First-principles data

At the PET-MAD-S 1.6 (machine-learned potential) level, the (100) Si₂CGe surface (Pmn2₁, No. 31) (thickness t = 4.9 Å) shows a surface formation energy of 1.01 J/m². At the DFT (PBEsol) level, the (0001) A-type gadolinium oxide surface (thickness t = 11.7 Å) shows an electron affinity (EA) of 2.86 eV. Experimentally, Gd2O3 (Ia-3) has an electron affinity of 2.5 eV. At the DFT (PBEsol) level, a neutral Ti vacancy in HfTi3N4 (Pm-3m) (32-atom cell, from the pure elements) shows a formation energy E_f of 3.46 eV. At the MACE-MPA-0+D3(BJ) (machine-learned potential) level, a sheet of Ga2TeSe (P3m1) (1 layer) shows a cleavage energy of 0.32 J/m². At the AM05 level, Cu (Fm-3m) shows a near-Fermi-level density of states (DOS, window half-width ≈ 0.4 eV) of 0.281 states/eV per atom. According to DFT (PBE), a substitutional P impurity at the Se site (PSe) in HfSn₂S₅Se (P3m1, No. 156) (substituted fraction x = 1/4) (remark: doubtful: the moment doesn't fit the electron count, so bands are partly filled on this k-mesh) has a total spin magnetic moment of the cell of 0.778 Bohr magnetons and a highest spin moment of any atom of 0.324 Bohr magnetons. At the PBE+D3(BJ) level, a 2D sheet of Bi₂Te₃ (bismuth telluride) (R3̄m, No. 166) (1 monolayer) shows an electron affinity (EA) of 4.32 eV. Experiment gives Bi2Te3 (R-3m) an electron affinity of 5.2 eV. At the DFT (PBE) level, a substitutional Zn impurity at the In site (ZnIn) (site 2 of 2) in bixbyite indium oxide (substituted fraction x = 1/16) shows a unit-cell parameter a of 10.27 angstrom, a mean distance between the dopant and its 6 nearest neighbours of 2.151 angstrom and an atomic volume change ΔΩ/Ω0 of -0.968 %. According to AM05, SnGe3 (P3m1) has a near-Fermi-level density of states (DOS, window half-width ≈ 0.4 eV) of 0.124 states/eV per atom. According to HSE06 hybrid DFT, the (112̄0) Zn₂AsBr surface (R3m, No. 160) (thickness t = 8.1 Å) has an electron affinity (EA) of 3.59 eV. According to DFT (PBEsol), the (11-20) surface of MoP (P-6m2) (6.4 Å film) has a workfunction of 4.61 eV. According to DFT (PBE), the (110) BeZnO₂ surface (I4̄2d, No. 122) (thickness t = 7.6 Å) has a ⟨dNN⟩ of 1.691 angstrom, a slab thickness between the outermost nuclei of 6.431 angstrom and a shortest interatomic contact of 1.539 angstrom. According to DFT (PBE), the (100) surface of In2AlP2As (Imm2) (6.2 Å film) has a surface formation energy of 0.66 J/m². At the DFT (PBE) level, a neutral Au vacancy (site 3 of 3) in Au5CoSn6 (P-3m1) (36-atom cell, from the pure elements) (remark: doubtful: it includes the strain energy of another functional's geometry) shows a formation energy E_f of 0.62 eV. At the HSE06@PBE level, a 2D sheet of PdPtCl₄ (Pc, No. 7) (2 layers thick) shows a calculated energy band gap of 2.44 eV. According to PBE+D3(BJ), a 2D sheet of Sb₂Se₂Te (R3̄m, No. 166) (1 monolayer) has a ⟨dNN⟩ of 2.868 angstrom, a vertical distance between the top and bottom atoms of 7.176 angstrom and a unit-cell parameter a of 4.071 angstrom. At the DFT (PBE) level, the (001) facet of TiN (titanium nitride) (thickness t = 10.6 Å) shows a workfunction of 2.92 eV. Measurements on TiN (Fm-3m) find a work function of 3.74 eV. At the DFT-LDA level, ScIn₄AlN₆ (Pm, No. 6) shows a calculated energy band gap of 0.60 eV. According to DFT (PBEsol), a substitutional Fe impurity at the Cu site (FeCu) (site 2 of 2) in MgCu₂ (R3̄m, No. 166) (biaxial ε∥ = -1.5% on (111), 6.25% Fe) has a near-Fermi-level density of states (DOS, window half-width ≈ 0.4 eV) of 0.458 states/eV per atom, a spin polarization P close to the Fermi level of -18.10 %, a total spin magnetic moment of the cell of 2.139 Bohr magnetons and a highest spin moment of any atom of 2.253 Bohr magnetons. At the PET-OMat-S (machine-learned potential) level, the (101) facet of Ni₂B (dinickel boride) (I4/mcm, No. 140) (thickness t = 6.4 Å) shows a surface formation energy of 2.28 J/m². According to PET-MAD-S 1.6 (machine-learned potential), MoSiC2 (P63mc) has a Voigt–Reuss–Hill shear modulus of 101.4 GPa, an E_Hill of 262.4 GPa, a C11 of 365.9 GPa, a C12 of 132.4 GPa, a C13 of 122.1 GPa and a C33 of 434.6 GPa. At the rev-vdW-DF2 level, the (100) YRh₂Ge₂ surface (I4/mmm, No. 139) (thickness t = 8.2 Å) (remark: doubtful: it includes the strain energy of another functional's geometry) shows a surface formation energy of 1.76 J/m². At the DFT (PBE) level, a neutral C vacancy (next to 4 Ta and 2 Zr) in ZrTaC2 (P4/mmm) (under -1.6% of biaxial strain in the (001) plane, 32-atom cell) shows an average displacement of first-nearest-neighbor atoms away from the defect site of 0.095 angstrom and a largest displacement of a host atom of 0.124 angstrom. According to DFT (PBEsol), the (001) surface of MnGe (P213) (4.7 Å film) has a workfunction of 4.44 eV. At the PET-OMAD-S (machine-learned potential) level, HfZrTi2O8 (C222) (remark: doubtful: the cell and its end members may not have kept one structure) shows an excess enthalpy over a mechanical mixture of I4̄m2 ZrTiO₄ and I4̄m2 HfTiO₄ of 0.327 meV atom⁻¹. According to DFT (PBEsol), a (101̄0) surface slab of Ta₂GaC (~8 Å thick, indexed on the ordered crystal's axes, outermost Ga replaced by In) has a near-Fermi-level density of states (DOS, window half-width ≈ 0.2 eV) of 0.565 states/eV per atom. According to rSCAN, Zr₂Co₂BiSb (P4̄m2, No. 115) (remark: doubtful: it includes the strain energy of another functional's geometry) has an excess enthalpy over a mechanical mixture of F4̄3m ZrCoBi and F4̄3m ZrCoSb of 3.329 meV atom⁻¹. At the DFT-LDA level, the (101̄0) facet of CdS (cadmium sulfide) (P6₃/mmc, No. 194) (thickness t = 6.6 Å) shows a surface formation energy of 0.63 J/m². At the r2SCAN+rVV10 level, the (100) surface of CaPd2As2 (I4/mmm) (6.4 Å film) (remark: doubtful) shows a workfunction of 4.07 eV. At the r2SCAN meta-GGA level, a neutral O vacancy in Bi2O2S (Fmmm) (25-atom cell, from the pure elements) (remark: doubtful: the cell isn't fully relaxed) shows a formation energy E_f of 3.69 eV. According to DFT-LDA, the (001) surface of LaSbTe (P4/nmm) (9.4 Å film) (remark: doubtful) has a near-Fermi-level density of states (DOS, window half-width ≈ 0.2 eV) of 0.163 states/eV per atom. According to PET-OMat-S (machine-learned potential), GaCl₂ (gallium dichloride) (Pnna, No. 52) has a ΔHf of -1.21 eV per atom. Experiment gives GaCl2 (Pnna) a formation enthalpy of -168.2 kcal/mol for Ga2Cl4.